Computed values

## ZrMgSi in P-6m2
HSE06 results
formation energy per atom: -0.3 eV atom⁻¹

## trigonal In₃NAsSb in P3m1, No. 156
optB86b-vdW results
remark: doubtful: it includes the strain energy of another functional's geometry
formation energy per atom: 0.2 eV atom⁻¹